Calculations on a neutral Se vacancy in TaMo3S7Se (P3m1) (48-atom cell) with HSE12s yield an electronic DOS in a window of about ±0.4 eV centered on the Fermi energy of 0.184 states/eV per atom.

Calculations on In_Al in HfTi2Al4 (I4/mmm, no. 139) (1 out of 16) with DFT (r2SCAN) yield a lattice constant a of 6.682 Å, a lattice parameter c of 5.379 Å, a mean distance between the dopant and its 9 nearest neighbours of 2.832 Å and a change in average atomic volume of 1.282 %.

With hybrid DFT (HSE06), we obtain for the (10-10) surface of LaPdGa (P-62m) (12.4 Å film) an electronic DOS in a window of about ±0.2 eV centered on the Fermi energy of 0.561 states/eV per atom.

With DFT (LDA), we obtain for In3GaAl3P7 (Imm2, no. 44) a computed width of the largest electronic gap close to E_F of 1.223 eV and a computed gap between the highest occupied and lowest unoccupied levels of 1.223 eV.

With HSE06+D3(BJ), we obtain for W2Mo3S6Se4 (Cm, no. 8) (remark: doubtful: it includes the strain energy of another functional's geometry) a ΔH_f of -0.90 eV/atom.

Calculations on Ta2WSi2 (1 0 1) (P4/mbm, no. 127) (d_slab = 12.4 Å) with r²SCAN+SOC yield a WF of 4.09 eV.

Calculations on ScRhAu2 (I-4m2, no. 119) with hybrid DFT (HSE06) yield a computed energy band gap of 0.00 eV.

With DFT (r2SCAN), we obtain for Pb3ZnSTe2Se (Pm) a bulk modulus of 27 GPa.

Calculations on IrRu3O8 (Immm) with DFT-PBEsol yield an average volume per atom of 10.3 A^3/atom.

With HSEsol, we obtain for the (001) surface of Y3Ge2Si2 (C2/m) (20.0 Å film) a WF of 2.97 eV.

Calculations on Mg3Pd12Al (P4/mmm) with r²SCAN+SOC yield an electronic DOS in a window of about ±0.4 eV centered on the Fermi energy of 0.787 states/eV per atom.

With r²SCAN+rVV10, we obtain for V_Cu× in gillardite (H6Cu3NiO6Cl2) (calculated in a cell of 36 atoms) a total magnetization of the cell of 7 μ_B and a largest local spin magnetic moment μ_spin of 0.973 μ_B.